First-principles data

ωB97M-V//ωB97X-D3(BJ) run on gas-phase dissociative electron attachment e⁻ + RuCp(allyl) → RuCp⁻ + allyl (remark: not checked against measurements; a ground state's spin is unsure) finished: thermochemical threshold at 0 K = 3.31 eV
transition-state theory on rev-vdW-DF2//r2SCAN+rVV10 run on amorphous Si3N4 with 4.3 NH2 and 4.3 NH per nm², reaction N-H* + Ru(dmpd)2 → N-Ru(dmpd)* + Hdmpd (Ru(dmpd)2 = bis(2,4-dimethylpentadienyl)ruthenium) at a full inhibitor layer of acetic acid (bound by AcOH + NH2* → C2H3O2* + NH3; 4.3 per nm²), 1.16 nm² cell, gas at 10 Pa (remark: not checked against measurements; a higher saddle may lie on the way; a spectator ligand has slipped on or left its metal; its edge-sharing tetrahedra may be unusually reactive; one patch of a glass that a learned potential made; the slab has a lower form; with estimated vibrations) finished: base-10 logarithm of the per-site net rate in s⁻¹ at 150 °C, assuming no competing reactions = -36.0, base-10 logarithm of the per-site net rate in s⁻¹ at 250 °C, assuming no competing reactions = -29.6, base-10 logarithm of the per-site net rate in s⁻¹ at 350 °C, assuming no competing reactions = -25.1
r2SCAN with half a core hole run on amorphous In-Zn oxide (In:Zn = 1:3), O atom (neighbours Zn at 1.92 Å (which has 4 O), Zn at 2.01 Å (4 O), Zn at 2.04 Å (4 O), In at 2.09 Å (6 O)), defect-free, quenched sample 3, 1 eV broadening, energy scale calibrated to ZnO's measured peak (remark: not checked against measurements; a learned potential made the glass) finished: O K-edge absorption cross section at the 1st of 4 peaks = 0.81 Mb, σ_peak (O K-edge, 2nd of 4 peaks) = 0.96 Mb, O K-edge XAS peak height (absolute cross section, 3rd of 4 peaks) = 0.92 Mb, maximum cross-section of the 4th of 4 peaks in the O K-edge absorption spectrum = 0.80 Mb
r2SCAN meta-GGA run on 4H-silicon carbide, Ti_Si, in its lowest form at each charge (remark: not checked against measurements) finished: lowest principal elastic dipole moment at charge 0 (positive sign: defect expands the lattice) = 4.8 eV, P2 (q = 0), elastic dipole tensor eigenvalue with P1 ≤ P2 ≤ P3 (positive for expansion) = 8.8 eV, P1 in the 0 charge state (elastic dipole principal values ordered P1 ≥ P2 ≥ P3, positive for dilatation of the crystal) = 8.8 eV
r2SCAN+rVV10//rev-vdW-DF2 run on decomposition of surface-bound CHCHCHC(CH)CHC to surface-bound CCHCHC(CH)CHC and hydrogen adatom on Ru(0001) (remark: the same calculation in rev-vdW-DF2 missed its lab check) finished: forward activation barrier from the adsorbed reactant = 0.25 eV
r2SCAN meta-GGA run on oxygen vacancy near the a-Al2O3/a-In3GaZn2O8 interface, 2.1 Å into the amorphous Al2O3 from interface 2, at a site bonded to 2 Al (remark: one site in one model; not converged with the cell's size; a lower structure may be missing; the same calculation in HSE06 missed its lab check) finished: effective electron correlation energy, U_eff, of the defect in charge state +1 = -1.21 eV
r2SCAN+rVV10 run on otherwise chlorine-covered, 2×1-reconstructed (001) surface of silicon, reaction Al(CH3)3(g) → Al(CH3)2* + CH3* (dissociative adsorption) at the two atoms of one dimer (bare Si and bare Si), 2.36 nm² cell (remark: this method missed its lab check on barriers; no saddle was found) finished: activation barrier (from the start of the path) = 0.00 eV
HSE06 on r2SCAN geometries run on amorphous In-Ga-Zn-O (In:Ga:Zn = 1:1:2), O atom (bonded to 2 In and 2 Zn; 3.07 Å from the defect) at interstitial H (charge -1; as H on metal; nearest metals Zn at 1.7 Å, Zn at 1.7 Å, Zn at 2.7 Å, In at 2.9 Å and Zn at 3.0 Å) (remark: such values missed their lab check; a learned potential made the glass; usually not the lowest form at this charge) finished: ¹⁷O C_Q = -3.68 MHz
HSE06 hybrid DFT run on Σ5 (001) twist grain boundary in rock-salt MgO (remark: not checked against measurements; the cut leaves faces that lie above the crystal's plain ones) finished: interfacial work of separation = 0.96 J m⁻²
optB86b-vdW run on AbA BaB-stacked van der Waals heterostructure of monolayer MoSSe (S-Mo-Se, S side down) on monolayer MoSe2, sites lettered from the bottom, anions in capitals, strained to a common lattice (remark: not checked against measurements; sensitive to the choice of valence shells) finished: interlayer separation measured between the facing planes of atoms = 3.105 angstrom
DD-r2SCAN run on A-type lanthana, Al_La-O_i pair, in its lowest form at each charge (remark: not checked against measurements) finished: lowest of the three principal elastic dipole components, charge -2, Fermi level pinned to the VBM (positive = lattice dilation) = -2.6 eV, elastic dipole tensor, middle principal component, q = -2, EF at VBM, positive if the defect expands the lattice = 0.7 eV, maximum eigenvalue of the elastic dipole tensor Pij for q = -2 and EF = E_VBM (positive = expansive) = 5.0 eV
rev-vdW-DF2//r2SCAN+rVV10 run on methylated a-SiO2 slab modeling SiOCH, bearing 2.8 Si-CH3 groups and 1.4 OH groups per nm², inhibitor layer of phenylphosphonic acid (bound by PhPO3H2 + OH* → PC6H6O3* + H2O), 1.45 nm² cell (remark: r2SCAN+rVV10 missed its lab check on layers' densities and losses; another form might fill its gaps; one patch of a glass that a learned potential made; the slab may have a lower form; this layer may not form) finished: reaction energy per additional molecule on increasing the coverage from 0 to 0.7 nm⁻² = -0.53 eV, reaction energy per additional molecule on increasing the coverage from 0.7 to 1.4 nm⁻² = 0.45 eV
transition-state theory on r2SCAN+rVV10 run on amorphous SiCN:H with a hydrogen content of 21 at.% (simulation cell Si46N32C26H28), one HF molecule (remark: not checked against measurements; the glass is a bond-switching model; for the intact gas, which may also react with the glass; may be too low, as a cell with no path isn't counted; uncertain by an order of magnitude or more; a real film may be far more permeable; in some cells the gas reacts beyond the saddle, or one of the path's saddles is unconfirmed, so the barrier may be too low) finished: base-10 logarithm of the dilute-gas permeability P in mol/(m s Pa) at 200 °C, median across 3 cells = -18.6, base-10 logarithm of the dilute-gas permeability P in mol/(m s Pa) at 400 °C, median across 3 cells = -17.4
r2SCAN+rVV10 run on free-standing (100) slab of monoclinic (P21/c) ZrO2 with 6 cation layers, with 1 HF taken up on each face per 28 Å² cell (remark: not checked against measurements) finished: surface energy per unit area (mean of both faces, relative to the crystal and free HF at 0 K) = 0.59 J m⁻², ΔE vs. bulk m-phase (P21/c) and free HF at 0 K = 169.2 meV per cation, average adsorption energy E_ads per HF molecule, referenced to the clean slab (negative if favourable) = -2.357 eV
HSE06 on r2SCAN geometries run on low-density amorphous InGaZnO4 (5.53 g/cm³), O atom (bonded to 1 In, 1 Ga and 1 Zn; 3.30 Å from the defect) at an O vacancy holding one H (charge -1; as H on metal; the missing O was bonded to 2 In and 1 Zn; nearest metals Zn at 1.7 Å, In at 1.7 Å, In at 2.3 Å, Zn at 3.2 Å and In at 3.3 Å) (remark: such values missed their lab check; a learned potential made the glass; metals trap two of the electrons, and in HSE06 such forms are almost never as stable as charge +1) finished: ¹⁷O C_Q = 4.29 MHz
r2SCAN+rVV10//rev-vdW-DF2 run on adsorbed IrO(CH2CHCHCH2) on Ir(211) (remark: the same calculation in rev-vdW-DF2 missed its lab check) finished: formation energy taking Ir(s), CH4(g), H2O(g) and H2(g) as the reference states = 2.56 eV
ωB97X-D3(BJ) run on transition state of the gas-phase protolysis Ru(EtCp)(dmpd) + HCl → Ru(EtCp)Cl + Hdmpd, singlet path, step 2 of 2; Hdmpd: 2,4-dimethyl-1,3-pentadiene, dmpd: 2,4-dimethylpentadienyl finished: Ru-C bond length (bond that breaks during the reaction) = 2.16 angstrom, Mayer bond order of the Ru–C bond broken in the reaction = 2.35, H-Cl bond length (bond that breaks during the reaction) = 2.21 angstrom, Mayer bond order of the H–Cl bond broken in the reaction = 0.17, d(Ru–Cl) for the bond formed by the reaction = 3.24 angstrom, Mayer bond order of the new Ru–Cl bond made by the reaction = 0.25
PBE0-D3(BJ)//ωB97X-D3(BJ) run on gaseous MoO2H⁻, triplet, anion of: hydridodioxomolybdenum (remark: the singlet is spin-contaminated, so the true gap is probably about twice this) finished: singlet–triplet splitting ΔEST (singlet minus triplet, no ZPE) = 0.25 eV
HSE06 hybrid DFT run on w-aluminum nitride, C_N, charge 0, spin 1/2, about Cs symmetry, nucleus: C with 4 Al at 1.93 to 2.03 Å, part of the defect and with the most spin finished: A_iso(¹³C) = 19.1 MHz, b(¹³C) (where A∥ = a + 2b) = 55.2 MHz, net spin within the atom's Voronoi cell = 0.616 electrons, atomic s spin population ρs (PAW sphere) = 0.013 electrons, site-projected net spin of p character (PAW sphere) = 0.313 electrons
r2SCAN-D4//ωB97X-D3(BJ) run on gas-phase dissociative ionization e⁻ + HfCp(NMe2)2 → HfCp(NMe2)⁺ (rearranged) + NMe2 + 2 e⁻ (remark: not checked against measurements) finished: thermochemical threshold at 0 K = 9.24 eV
ωB97M-V/C-PCM//B3LYP-D4 run on HF-mediated Ge–Si bond hydrolysis in GeH2(SiH3)–SiH3 (SiGe cluster model) in water, 3 further explicit waters, etchant at 1 mol/L, direct path with no adduct (remark: this method missed its lab check; the change with temperature is unreliable; ωB97M-V's barriers for Ge and SiGe are far above those from measured etch rates) finished: log10 of the Eyring rate constant per bond (s⁻¹) at 80 °C and 1 M etchant = -17.3
r2SCAN meta-GGA run on R3m-phase InGaZnO4 doped on the Zn site at Hf/(Hf + Zn) = 25 at.% (3.1×10²¹ Hf atoms/cm³), crystal with Ga and Zn in separate layers, periodic array of neutral dopants, at the undoped r2SCAN lattice, no spin-orbit coupling (remark: not checked against measurements) finished: Fermi level relative to the conduction band minimum in the rigid-band model of the undoped host with the same number of electrons = 2.683 eV, DOS(EF) of the pristine host under equivalent rigid-band electron doping = 5.6e+21 per eV per cm³
r2SCAN ΔSCF on r2SCAN+rVV10 geometries run on amorphous Al2O3 with 7.2 F atoms/nm², surface Al atom (bonded to F and 3 O; 1.6 Å below the adsorbate-free surface's top heavy atom) beside intact adsorbed AlMe3, coverage 0.90 per nm² (remark: its lab check passed, but had no case like this; one small patch, and a learned potential made the glass; the surface is metastable, as it has a lower form; partly dissociated, with a bond stretched by over 18%; at best metastable, as a reacted form is lower; a bond of the surface opens) finished: aluminum 2p3/2 core-electron binding energy shift (ΔCEBE) from the same level in the substrate = -0.06 eV, initial-state contribution to the Al 2p3/2 core-level shift relative to the substrate peak = -0.46 eV, final-state contribution to the Al 2p3/2 core-level shift relative to the substrate peak = 0.40 eV
DFT (PBEsol) run on t-phase Hf0.5Zr0.5O2 (space group P42/nmc) with 6.25 cation% Si, stress-free, one quasi-random Hf15Zr15Si2O64 cell (remark: not checked against measurements; the tetragonal cell is distorted, and is tetragonal only on average) finished: calculated band-gap energy (counting any defect levels) = 4.12 eV